(La, Sc) co-substituted perovskite CaTiO$_{3}$ (1 La on Ca sites and 1 Sc on Ti sites per 8 formula units), P1, one SQS, σ$_{ij}$ = 0; r2SCAN+rVV10 (remark: not checked against measurements); La effective coordination number 8.2; maximum displacement of lanthanum atoms from their ideal sites 0.17 Å; mean bond distance around Ti 1.954 Å; minimum Ti bond distance d$_{min}$ 1.879 Å; Ti effective coordination number 5.9; maximum displacement of titanium atoms from their ideal sites 0.08 Å
the aqueous cleavage of the Si-N bond of SiF3-N(SiH3)2 (a cluster model of silicon nitride) by water (helped by F⁻), 3 further explicit waters, etchant at 1 mol/L, an alternative to the lowest path found, associative path; ωB97M-V/SMD//B3LYP-D4 (remark: this method missed its lab check; ωB97M-V's Si-N barriers are far below those from measured etch rates); Gibbs energy of activation at 25 °C taken as the largest increase from the reactants or any preceding minimum 36.4 kJ mol⁻¹
h-boron nitride (No. 194), Be dopant on a B site paired with a Be dopant on a B site, at the measured lattice, charge 0, spin 1, about C1 symmetry, nucleus: Be with 3 N at 1.55 to 1.59 Å, part of the defect, 1.59 Å from the atom with the most spin; HSE06; ⁹Be hyperfine eigenvalue with the smallest magnitude 0.73 MHz; ⁹Be hyperfine eigenvalue with the intermediate magnitude 3.11 MHz; largest in absolute value of the three ⁹Be principal hyperfine couplings 3.53 MHz
As on Si's site near the interface of pseudomorphic Si0.75Ge0.25 on Si(001), 2.1-Å depth into Si$_{0.75}$Ge$_{0.25}$ relative to interface 1, bonded to 4 Si atoms; TASK (remark: one site in one model; shallow levels aren't counted); sole stable charge state within the Si$_{0.75}$Ge$_{0.25}$ band gap 1 e
amorphous form of Ga$_{2}$O$_{3}$, H atom (of a hydroxyl; nearest O at 0.991 and 1.68 Å; its O has Ga at 1.86 Å (which has 4 O), Ga at 1.91 Å (5 O)) at interstitial H (charge -1; as a hydroxyl; nearest metals Ga at 2.5 Å, Ga at 2.5 Å, Ga at 2.7 Å, Ga at 3.2 Å and Ga at 3.2 Å); HSE06 on r2SCAN geometries (remark: such values missed their lab check, which had only other elements; a learned potential made the glass; metals trap two of the electrons); ²H quadrupole coupling constant C_Q 0.211 MHz; η$_{Q}$ 0.10
adsorbed HCl splitting into Cl* and H* on the Al/Rh-terminated RhAl (110) facet precovered with 6.9 Cl per nm², surface cell area 1.01 nm²; rev-vdW-DF2; breaking Cl-H bond distance at the TS 1.50 Å; abs(ν$_{imag}$) at the TS, rigid slab 356 cm^-1; q$_{Bader}$(ads) at the TS -0.28 e; zero-point energy correction to the forward activation energy -0.07 eV
a single Pt adatom on Al(111) under 3% of biaxial compression; r2SCAN+rVV10 (remark: this method missed its lab check on metal adatoms); adatom adsorption energy E$_{ads}$ (gas-phase atom as zero, negative if bound) -6.192 eV
the gas-phase ligand exchange Hf(CH3O)4 + SiH3N(CH3)2 → Hf(N(CH3)2)(CH3O)3 + SiH3OCH3; transition-state theory with Eckart tunneling on ωB97M-V//ωB97X-D3(BJ) (remark: not checked against measurements; part of the path wasn't followed, so the barrier may be higher); log10 of the ratio of reaction rate to collision rate at 100 °C in the high-pressure limit -9.2; log10 of the ratio of reaction rate to collision rate at 200 °C in the high-pressure limit -8.4; log10 of the ratio of reaction rate to collision rate at 300 °C in the high-pressure limit -7.9; log10 of the ratio of reaction rate to collision rate at 400 °C in the high-pressure limit -7.5
cyclic fragment cyclo[CH$_{2}$CHCHCH$_{2}$CHCHCHCH] adsorbed at the Al/Cu-terminated (101) facet of θ-CuAl$_{2}$; r2SCAN+rVV10//rev-vdW-DF2 (remark: the same calculation in rev-vdW-DF2 missed its lab check; the surface itself rearranges); ΔE$_{ads}$ (negative for stable adsorption) -1.30 eV; ΔE$_{f}$ [CH$_{4}$(g)/H$_{2}$(g) reference] 9.33 eV
PtF$_{2}$ adsorbed on the Pt (111) facet; RPBE//rev-vdW-DF2 (remark: the same calculation in rev-vdW-DF2 missed its lab check); ΔE$_{ads}$ (negative for stable adsorption) -1.64 eV; formation energy, ΔE$_{form}$, using solid Pt, HF gas and H$_{2}$ gas as references 2.23 eV
carborundum (SiC) (No. 186), scandium on the silicon sublattice at the Si core of a basal 90° Shockley partial, 4H polytype, Burgers vector 1/3⟨1-100⟩, line along ⟨11-20⟩, glide plane (0001), core structure: glide set, with the double-period reconstruction, one defect per 12.3 Å of line; r²SCAN (remark: not checked against measurements); charge transition level ε(+1/0) at the dislocation core, relative to the bulk VBM 1.11 eV; charge transition level ε(0/-1) at the dislocation core, relative to the bulk VBM 1.20 eV; (0/-1) transition level above the bulk valence band maximum for the defect in bulk material 0.23 eV
germanium (Ge), Pd at a substitutional site, charge-state-specific ground-state geometry; DD-r2SCAN (remark: the spin is unsure); defect relaxation volume in charge state -1 at E$_{F}$ = E$_{VBM}$ -0.3 Å³; Ω$_{rel}$ for q = -1 with E$_{F}$ at the conduction-band minimum -8.0 Å³; lowest (most negative or least positive) strain derivative of the formation energy among defect orientations, (001) biaxial tension, charge state -1, Fermi level at the valence band maximum -103 meV/%; maximum dE_f/dε over defect orientations for biaxial tensile strain in the (001) plane, q = -1, E$_{F}$ at the VBM 54 meV/%; lowest slope of formation energy vs. tensile strain among defect orientations, uniaxial stress along [110], charge -1, Fermi level at the valence band maximum -98 meV/%; maximum strain derivative of the defect formation energy over orientations, uniaxial tension along [110], charge state -1, Fermi level at the VBM 27 meV/%